First-principles data

tetragonal VFeRuAl (P4/nmm), (1 0 0) face, no spin; r²SCAN; vacuum work function: 4.8 eV
rhombohedral Ca2Ag17 (R-3m), (10-11) face; r²SCAN; vacuum work function: 3.8 eV
tetragonal CsSrRu4As4 (P4/mmm), (0 0 1) face; r²SCAN; vacuum work function: 0.8 eV
orthorhombic BaIrSb2 (Cmcm), (0 1 0) face; r2SCAN+rVV10; vacuum work function: 4.5 eV